DFT results

monoclinic Mg2La8In (001) surface (space group C2/m), 22.8 Å film
functional: r2SCAN+SOC
remark: doubtful: it includes the strain energy of another functional's geometry
surface energy: 0.92 J/m^2